DFT results

formula; symmetry; case; theory; remark; result
ZrS2; R-3m; n-type carriers; HSE06 + SOC; -; "highest power factor over relaxation time (300 K) 14 ×10¹⁰ W/(m K² s); highest power factor over relaxation time (600 K) 38 ×10¹⁰ W/(m K² s); highest power factor over relaxation time (900 K) 70 ×10¹⁰ W/(m K² s)"
Cd4OS3; Pmn2_1; holes in the valence band; r2SCAN + SOC; The undoped crystal's own electrons and holes change the coefficient by 10 μV/K or more up to 10¹⁸ per cm³ at 900 K, and the second set's often at heavier doping and lower temperature too. Those values hang on the gap, and on giving electrons and holes the same relaxation time. r2SCAN usually makes a gap too narrow. HSE06 gives these bands a gap of 1.77 eV; highest power factor over relaxation time (with a coefficient of at least 100 microvolt per K, 300 K) 11 ×10¹⁰ W/(m K² s)
Sr2ScAlO5; Ima2; electrons; r2SCAN + SOC; -; "highest power factor over relaxation time (300 K) 3.0 ×10¹⁰ W/(m K² s); highest power factor over relaxation time (600 K) 8.1 ×10¹⁰ W/(m K² s); highest power factor over relaxation time (900 K) 14 ×10¹⁰ W/(m K² s)"
Ca3AsP; P2_1/c; holes in the valence band; r2SCAN + SOC; The undoped crystal's own electrons and holes change the coefficient by 10 μV/K or more up to 10¹⁸ per cm³ at 900 K, and the second set's often at heavier doping and lower temperature too. Those values hang on the gap, and on giving electrons and holes the same relaxation time. r2SCAN usually makes a gap too narrow. HSE06 gives these bands a gap of 1.48 eV; highest power factor over relaxation time (with a coefficient of at least 100 microvolt per K, 300 K) 7.5 ×10¹⁰ W/(m K² s)
BaTaF7; P2_1/m; holes in the valence band; r2SCAN + SOC; The holes are so heavy that they may hop rather than move in bands, which the calculation assumes; "highest power factor over relaxation time (300 K) 10 ×10¹⁰ W/(m K² s); highest power factor over relaxation time (600 K) 11 ×10¹⁰ W/(m K² s); highest power factor over relaxation time (900 K) 9.9 ×10¹⁰ W/(m K² s)"
C10H14CuIS2; C2/m; holes in the valence band; r2SCAN + SOC; The holes are so heavy that they may hop rather than move in bands, which the calculation assumes; "highest power factor over relaxation time (300 K) 1.5 ×10¹⁰ W/(m K² s); highest power factor over relaxation time (600 K) 1.2 ×10¹⁰ W/(m K² s); highest power factor over relaxation time (900 K) 1.3 ×10¹⁰ W/(m K² s)"
BaPd(SO4)2; C2/m; holes in the valence band; r2SCAN + SOC; "The undoped crystal's own electrons and holes change the coefficient by 10 μV/K or more up to 10¹⁸ per cm³ at 900 K, and the second set's often at heavier doping and lower temperature too. Those values hang on the gap, and on giving electrons and holes the same relaxation time. r2SCAN usually makes a gap too narrow. HSE06 gives these bands a gap of 3.32 eV; The holes are so heavy that they may hop rather than move in bands, which the calculation assumes"; "highest power factor over relaxation time (300 K) 11 ×10¹⁰ W/(m K² s); highest power factor over relaxation time (600 K) 12 ×10¹⁰ W/(m K² s); highest power factor over relaxation time (900 K) 11 ×10¹⁰ W/(m K² s)"
ZnSnAsP; R3m; holes; HSE06 + SOC; -; "highest power factor over relaxation time (300 K) 8.4 ×10¹⁰ W/(m K² s); highest power factor over relaxation time (600 K) 25 ×10¹⁰ W/(m K² s); highest power factor over relaxation time (900 K) 43 ×10¹⁰ W/(m K² s)"
TlBr; Cmcm; holes; r2SCAN + SOC; -; "highest power factor over relaxation time (with a coefficient of at least 100 microvolt per K, 300 K) 5.5 ×10¹⁰ W/(m K² s); highest power factor over relaxation time (with a coefficient of at least 100 microvolt per K, 600 K) 24 ×10¹⁰ W/(m K² s)"
SrCu2O4; I4_1/a; n-type carriers; HSE06 + SOC; -; "highest power factor over relaxation time (300 K) 7.0 ×10¹⁰ W/(m K² s); highest power factor over relaxation time (600 K) 14 ×10¹⁰ W/(m K² s); highest power factor over relaxation time (900 K) 18 ×10¹⁰ W/(m K² s)"
Sr6YAl(BO3)6; R-3; n-type carriers; r2SCAN + SOC; -; "highest power factor over relaxation time (300 K) 2.9 ×10¹⁰ W/(m K² s); highest power factor over relaxation time (600 K) 7.8 ×10¹⁰ W/(m K² s); highest power factor over relaxation time (900 K) 12 ×10¹⁰ W/(m K² s)"
Ba2SrTe3; P-3m1; n-type carriers; HSE06 + SOC; -; "highest power factor over relaxation time (300 K) 10 ×10¹⁰ W/(m K² s); highest power factor over relaxation time (600 K) 28 ×10¹⁰ W/(m K² s); highest power factor over relaxation time (900 K) 48 ×10¹⁰ W/(m K² s)"
RbCu2TaTe4; Ama2; holes in the valence band; r2SCAN + SOC; The undoped crystal's own electrons and holes change the coefficient by 10 μV/K or more up to 10¹⁸ per cm³ at 900 K, and the second set's often at heavier doping and lower temperature too. Those values hang on the gap, and on giving electrons and holes the same relaxation time. r2SCAN usually makes a gap too narrow. HSE06 gives these bands a gap of 1.70 eV; "highest power factor over relaxation time (300 K) 7.5 ×10¹⁰ W/(m K² s); highest power factor over relaxation time (600 K) 17 ×10¹⁰ W/(m K² s); highest power factor over relaxation time (900 K) 24 ×10¹⁰ W/(m K² s)"
CaZrTeO6; P-31c; electrons; HSE06 + SOC; -; "highest power factor over relaxation time (300 K) 8.7 ×10¹⁰ W/(m K² s); highest power factor over relaxation time (600 K) 18 ×10¹⁰ W/(m K² s); highest power factor over relaxation time (900 K) 24 ×10¹⁰ W/(m K² s)"
alpha-TiNI; Pmmn; holes; HSE06 + SOC; -; "highest power factor over relaxation time (300 K) 15 ×10¹⁰ W/(m K² s); highest power factor over relaxation time (600 K) 47 ×10¹⁰ W/(m K² s); highest power factor over relaxation time (900 K) 85 ×10¹⁰ W/(m K² s)"
chalcopyrite MgSnAs2; -; holes in the valence band; HSE06 + SOC; -; "highest power factor over relaxation time (300 K) 7.4 ×10¹⁰ W/(m K² s); highest power factor over relaxation time (600 K) 27 ×10¹⁰ W/(m K² s); highest power factor over relaxation time (900 K) 51 ×10¹⁰ W/(m K² s)"